DFT results

α-cristobalite SiO2(101) with a single-silanol density of 4.9 nm⁻², band of the antisymmetric C-H stretch of CH2 bonded to C and N (2 modes per cell) at the reacting site after the step O-SiMe3* + SiH2(NEt2)2 → O-SiH2(NEt2)* + SiMe3(NEt2) (earlier: SiMe3(NMe2) binds at O-H and loses NMe2 as HNMe2), 1.6 nm² surface cell by GGA-PBEsol (remark: the product may have lower forms) → mean length of the bonds involved in the stretch 1.106 angstrom